{"formula": "AlN", "case": "complex of silicon substituting for aluminum and an aluminum vacancy (SiAl–VAl), charge 0, spin 1, about C1 symmetry, nucleus: N with 3 Al at 1.81 to 1.82 Å, 3.4 Å from the atom with the most spin", "xc": "r2SCAN on HSE06 geometries", "remark": "in a test radical the isotropic part was over 25% off the all-electron value", "isotropic ¹⁴N hyperfine coupling a [MHz]": 9.83, "axial ¹⁴N hyperfine coupling b (A∥ = a + 2b) [MHz]": 5.08}